First-principles data

* CuFeIr₆ (space group P4/mmm), uniaxial [110] strain of -1.2%: SOGGA (remark: doubtful) energy difference ΔE with respect to the unstrained lattice -1.897 meV per atom, σ (uniaxial, tension positive) -5.375 GPa
* Ba2Au4Zn3Ga (space group P-4m2), +1.5% biaxial strain in the (001) plane: MACE-MPA-0 (machine-learned potential) energy difference ΔE with respect to the unstrained lattice 1.506 meV per atom, average in-plane normal stress (+ tensile, − compressive) 0.695 GPa
* TiCo2IrSi5 (space group P3m1), +1% biaxial strain in the (0001) plane, other dimensions held: SevenNet-0 (machine-learned potential) energy difference ΔE with respect to the unstrained lattice 3.022 meV per atom, average in-plane normal stress (+ tensile, − compressive) 3.302 GPa
* Ag₂Br₆W (space group R-3), +1.5% equibiaxial strain in (0001), other strain components zero: r2SCAN+rVV10 energy difference ΔE with respect to the unstrained lattice 1.880 meV per atom, average in-plane normal stress (+ tensile, − compressive) 0.831 GPa
* B2 cesium bromide, -2.4% (110) biaxial strain: vdW-DF2 energy difference ΔE with respect to the unstrained lattice 5.024 meV per atom, average in-plane normal stress (+ tensile, − compressive) -0.829 GPa
* BiLaO₆Zn₂ (space group R-3), +1.8% [11-20]/[1-100] shear strain: PET-OMat-S (machine-learned potential) energy difference ΔE with respect to the unstrained lattice 0.526 meV per atom, shear stress 0.806 GPa
* In3B2SbAs4 (space group Imm2), -2.4% uniaxial strain along [100]: r2SCAN (remark: doubtful) energy difference ΔE with respect to the unstrained lattice 2.412 meV per atom
* silica (space group I4₁/amd), uniaxial [100] strain of -0.5%: MACE-MPA-0 (machine-learned potential) energy difference ΔE with respect to the unstrained lattice 0.181 meV per atom, σ (uniaxial, tension positive) -0.566 GPa
* As₃In₇P₃Sb (space group Imm2), +2.25% [100]/[001] shear strain: MACE-MPA-0 (machine-learned potential) energy difference ΔE with respect to the unstrained lattice 1.435 meV per atom, shear stress 0.702 GPa
* InN₄Sc₃ (space group Pm-3m), +2% (001) biaxial strain: PBEsol energy difference ΔE with respect to the unstrained lattice 10.69 meV per atom, average in-plane normal stress (+ tensile, − compressive) 7.265 GPa
* scheelite-type calcium molybdate (space group I4₁/a), +2% equibiaxial strain in (001), other strain components zero: PBEsol energy difference ΔE with respect to the unstrained lattice 5.369 meV per atom, average in-plane normal stress (+ tensile, − compressive) 3.584 GPa
* CFe₂V (space group Pna2₁), uniaxial [100] strain of -1.5%: SevenNet-0 (machine-learned potential) energy difference ΔE with respect to the unstrained lattice 1.240 meV per atom, σ (uniaxial, tension positive) -2.608 GPa
* CdCu₂GeS₂Te₂ (space group Ama2), +2.4% equibiaxial strain in (100), other strain components zero: MACE-MPA-0 (machine-learned potential) energy difference ΔE with respect to the unstrained lattice 9.790 meV per atom, average in-plane normal stress (+ tensile, − compressive) 2.487 GPa
* Ga₅NiPdSr (space group Imm2), +4.5% [100]/[001] shear strain: PET-OMat-S (machine-learned potential) energy difference ΔE with respect to the unstrained lattice 3.476 meV per atom, shear stress 1.338 GPa
* C12H8AuN5O3 (space group C2), +0.75% biaxial strain in the (001) plane: r2SCAN+D3(BJ) energy difference ΔE with respect to the unstrained lattice 0.111 meV per atom, average in-plane normal stress (+ tensile, − compressive) 0.286 GPa
* Nb15In (space group Pm-3m), +4.5% shear strain between [001] and [110]: PET-OMat-S (machine-learned potential) energy difference ΔE with respect to the unstrained lattice 1.278 meV per atom, shear stress 0.621 GPa
* AlB2-type niobium diboride (space group P6/mmm), +4.5% [11-20]/[0001] shear strain: SevenNet-l3i5 (machine-learned potential) energy difference ΔE with respect to the unstrained lattice 9.436 meV per atom, shear stress 7.180 GPa
* LaCdPS (space group R-3m), +5.4% shear strain between [0001] and [1-100]: SevenNet-l3i5 (machine-learned potential) energy difference ΔE with respect to the unstrained lattice 5.292 meV per atom, shear stress 1.300 GPa
* HfTi4N (space group C2/c), +1.2% biaxial strain in the (010) plane: PET-MAD-S 1.6 (machine-learned potential) energy difference ΔE with respect to the unstrained lattice 3.170 meV per atom, average in-plane normal stress (+ tensile, − compressive) 2.645 GPa
* arsenic triselenide (space group C2/m), uniaxial [010] strain of +2%: rev-vdW-DF2 energy difference ΔE with respect to the unstrained lattice 2.369 meV per atom, σ (uniaxial, tension positive) 1.595 GPa
* Fe₇Ni₂ (space group P-3m1), +3.6% equibiaxial strain in (0001), other strain components zero: MEAM (force field) energy difference ΔE with respect to the unstrained lattice 35.47 meV per atom, average in-plane normal stress (+ tensile, − compressive) 12.31 GPa
* GaInO₃ (space group Cmc2₁), -1% (010) biaxial strain: SevenNet-l3i5+D3(BJ) (machine-learned potential) energy difference ΔE with respect to the unstrained lattice 1.903 meV per atom, average in-plane normal stress (+ tensile, − compressive) -2.389 GPa
* O₄PdTc (space group P2₁/c), +1.5% (001) biaxial strain: MACE-MPA-0 (machine-learned potential) energy difference ΔE with respect to the unstrained lattice 3.122 meV per atom, average in-plane normal stress (+ tensile, − compressive) 2.834 GPa
* ZrO2 (space group Pca21), +1.5% shear strain between [010] and [100]: rigid-ion Morse (force field) energy difference ΔE with respect to the unstrained lattice 1.342 meV per atom, shear stress 2.512 GPa
* chalcopyrite zinc tin phosphide, +3% (110) biaxial strain: PBEsol+D3 energy difference ΔE with respect to the unstrained lattice 19.34 meV per atom, average in-plane normal stress (+ tensile, − compressive) 4.510 GPa
* Co₄Ni₃Pt (space group Pmm2), -2% (010) biaxial strain: EAM (force field) energy difference ΔE with respect to the unstrained lattice 4.955 meV per atom, average in-plane normal stress (+ tensile, − compressive) -3.670 GPa
* AsGaIn₅Sb₅ (space group P3m1), +1.5% (0001) biaxial strain: r2SCAN energy difference ΔE with respect to the unstrained lattice 4.242 meV per atom, average in-plane normal stress (+ tensile, − compressive) 1.332 GPa
* GaAl3SbAs3 (space group P3m1), +2.4% biaxial strain in the (0001) plane, other dimensions held: PBEsol energy difference ΔE with respect to the unstrained lattice 13.00 meV per atom, average in-plane normal stress (+ tensile, − compressive) 3.432 GPa
* cadmium bromide, two-dimensional crystal, uniaxial strain ε_yy = +2%, y in-plane and ⊥ shortest lattice vector: BLYP energy difference ΔE with respect to the unstrained lattice 0.834 meV per atom, uniaxial stress as force per unit width (positive for tension) 0.347 N/m
* Br₆RbV (space group F-43m), uniaxial [001] strain of +3%: vdW-DF-cx energy difference ΔE with respect to the unstrained lattice 0.859 meV per atom, σ (uniaxial, tension positive) 0.311 GPa
* Ruddlesden-Popper strontium orthotitanate (space group I4/mmm), +4.5% [110]/[001] shear strain: SOGGA11 energy difference ΔE with respect to the unstrained lattice 5.505 meV per atom, shear stress 2.735 GPa
* ZnCdHg3S2Te3 (space group Pm), +1% biaxial strain in the (001) plane: Stillinger-Weber (force field) energy difference ΔE with respect to the unstrained lattice 1.425 meV per atom, average in-plane normal stress (+ tensile, − compressive) 0.795 GPa